First-principles data

A Zn atom (neighbours O at 1.95, 2.03, 2.04, 2.09 and 2.30 Å; nearest metal Zn at 2.76 Å; 5.06 Å from the defect) at an O vacancy holding one H (charge 0; as H on metal; the missing O was bonded to 1 In, 1 Ga and 1 Zn; nearest metals Ga at 2.0 Å, In at 2.0 Å, Zn at 2.1 Å, Zn at 2.8 Å and Ga at 3.0 Å) in a-InGaZnO<sub>4</sub> (cooling rate 3 K/ps) was studied in LAK on r²SCAN geometries (remark: a learned potential made the glass; it may ionize in a larger cell; this form is never the stable one in HSE06), where its s-channel spin population in the atom's projector augmented-wave sphere equals 0.006 electrons, its p contribution to the atom's net spin in its projector augmented-wave (PAW) sphere equals 0.004 electrons and its d component of the site-projected spin magnetisation (PAW sphere) equals 0.001 electrons.
Within rev-vdW-DF2, an ordered monolayer of the sulfonic acid C10H5F17O3S (R-SO3H → RSO3* + H*, R = 1H,1H,2H,2H-perfluorodecyl, H* on a surface anion) on pristine (0001) face of the α polymorph of Al<sub>2</sub>O<sub>3</sub> (2.04 molecules per square nanometre, with 2 in the computational cell) (remark: this kind of calculation missed its lab check; such changes were mostly too negative; a surface atom has sunk, which raises the work function, and another form may be as low) is found to have a work function shift ΔΦ on coating (vacuum-level step, excluding band bending) of 0.74 eV.
Within rev-vdW-DF2//r²SCAN+rVV10, an inhibitor layer of trimethylamine (bound by NMe3 → C3H8N* + ½ H2) on bare Ru(0001) (1.57 nm² cell) (remark: r2SCAN+rVV10 missed its lab check on layers' densities and losses; its electronic state is in doubt) is found to have a stepwise reaction energy per added molecule for a coverage increase from 3.2 to 3.8 molecules/nm² of 0.60 eV.
An ordered monolayer of the silanetriol C12H28O3Si (O-H* + R-Si(OH)3 → O-Si(OH)2R* + H2O, R = dodecyl) on 4H-SiC(0001), with one OH on each top Si atom was studied in optB88-vdW on rev-vdW-DF2 geometries (remark: this kind of calculation missed its lab check; on the hexagonally stacked one of this polytype's two terraces; the silanes aren't cross-linked), where its energetically most favorable coverage on a per-molecule basis (out of 3.49, 4.07 and 4.88) equals 4.07 molecules/nm².
Within r²SCAN, the 180° DW on (21-30) in wurtzite-type BN (kinked IDB*, kink spacing 2½ cells, migrating by kink motion, -4% biaxial strain perpendicular to the polar axis) (remark: not checked against measurements) is found to have an E<sub>DW</sub> of 1077.6 mJ/m², a Peierls energy barrier for one-step translation of the whole domain wall of 689.4 mJ/m² and a ΔP across the domain wall of 455.0 μC/cm2.
Within r²SCAN, chlorine substituting for oxygen in amorphous indium zinc oxide with In:Zn = 2:1 (O site, d(O–In) = 2.10, 2.18, 2.26, 2.26 Å in the pristine structure) (remark: a learned potential made the glass; not checked against measurements; one site in one model) is found to have a reaction energy E<sub>r</sub> for occupying the vacant O site from ½Cl<sub>2</sub> (charge state going from 0 to +1, electron chemical potential at the CBM, negative if downhill) of -3.03 eV and a reaction energy E<sub>r</sub> for occupying the vacant O site from ½Cl<sub>2</sub> (charge state going from +2 to +1, electron chemical potential at the CBM, negative if downhill) of -1.83 eV.
Within scalar-relativistic Hartree-Fock, an isolated pair of neutral Y and Ta atoms (lowest electronic state found, relative to the separate atoms) (remark: not checked against measurements; lacks spin-orbit coupling, which matters here) is found to have an E<sub>int</sub> at R = 1.1 Å of 145.8 eV, an E<sub>int</sub> at R = 1.2 Å of 94.83 eV, an E<sub>int</sub> at R = 1.3 Å of 62.39 eV, an E<sub>int</sub> at R = 1.4 Å of 40.87 eV, an E<sub>int</sub> at R = 1.5 Å of 26.68 eV and an E<sub>int</sub> at R = 1.6 Å of 17.41 eV.
Within r²SCAN ΔSCF on r²SCAN+rVV10 geometries, an O atom (in C4H11O3Si; bonded to H and Si; donating an H bond to O) of the adsorbed product of the step O-Si(OEt)3* + H2O → O-Si(OH)(OEt)2* + EtOH (earlier: Si(OEt)4 binds at O-H and loses OEt as EtOH) on a-SiO<sub>2</sub> with OH coverage of 4.1 nm⁻² (surface concentration Γ = 0.69 nm⁻²) (remark: its lab check passed, but had no case like this; one small patch, and a learned potential made the glass; the surface is metastable, as it has a lower form; the product may have lower forms) is found to have an O 1s core-electron binding energy (CEBE) from the adsorbate-free substrate's vacuum level on a scale anchored to one measured line of 537.98 eV, an O 1s relative binding energy (substrate line set to zero) of -0.23 eV, a ΔBE_initial(O 1s) vs. substrate peak of -0.69 eV and a ΔBE_final(O 1s) vs. substrate peak of 0.46 eV.
Within PBE0-D3(BJ)//ωB97X-D3(BJ), the gas-phase ion-pair formation e⁻ + MoCl2(NMe2) → MoCl2⁻ + NMe2⁺ + e⁻ (remark: not checked against measurements; a ground state's spin is unsure; the ion is taken intact, though it has a lower isomer) is found to have a thermochemical onset at 0 K of 9.63 eV.
tetragonal (P42/nmc) Hf0.5Zr0.5O2 (clamped to the polar phase's (101) plane at +2% biaxial strain, in its own lowest orientation, one quasi-random Hf16Zr16O64 cell) was studied in r²SCAN+rVV10 (remark: the tetragonal cell is distorted, and is tetragonal only on average), where its Hf effective coordination number equals 6.3, its average bond length of Hf equals 2.122 Å, its Zr effective coordination number equals 6.6, its average bond length of Zr equals 2.151 Å, its O effective coordination number equals 3.3 and its average bond length of O equals 2.140 Å.
Within HSE06, the (Ge<sub>Si</sub> + H<sub>i</sub>) complex in diamond cubic Si (space group #227) (charge 0, spin 1/2, about C3v symmetry, nucleus: Si with 4 Si at 2.35 to 2.36 Å, 5.75 Å from the atom with the most spin, mean of 3 alike) (remark: this charge is never the stable one; probably depends on the cell's size; the isotropic part lacks core polarization) is found to have an isotropic part of the ²⁹Si hyperfine tensor of -8.58 MHz and an anisotropic ²⁹Si hyperfine constant b (A∥ = a + 2b) of -0.24 MHz.
A surface Si atom (bonded to Si and 2 Ge, and to Cl of the adsorbate; 0.4 Å below the adsorbate-free surface's top heavy atom) beside reacted MoO2Cl2 (split into ClMoO2 (on Ge and Si) and Cl (on Si)) on bare Si<sub>0.5</sub>Ge<sub>0.5</sub>(100) slab with surface dimers buckled in a p(2 × 2) pattern (surface concentration Γ = 0.82 nm⁻²) was studied in r²SCAN ΔSCF on r²SCAN+rVV10 geometries (remark: its lab check passed, but had no case like this; one random arrangement of the alloy; other products may be lower), where its Si 2p3/2 core-electron binding energy (CEBE) from the adsorbate-free substrate's vacuum level on a scale anchored to one measured line equals 104.68 eV, its Si 2p3/2 relative binding energy (substrate line set to zero) equals 0.47 eV, its ΔBE_initial(Si 2p3/2) vs. substrate peak equals 0.32 eV and its ΔBE_final(Si 2p3/2) vs. substrate peak equals 0.15 eV.